Simulation summary

Within r²SCAN+D3(BJ), CO4Si [P-6m2] is found to have a formation energy of -1.75 eV/atom.
HfMoSi5W2 [Cm] was studied in r2SCAN, where its formation energy equals -0.21 eV/atom.
Rb2NiO2 [I4/mmm] was studied in LAK (remark: doubtful: it includes the strain energy of another functional's geometry), where its formation energy equals -1.44 eV/atom.
CoNi2Cu [Cmmm] was studied in PBE, where its formation energy equals 0.06 eV/atom.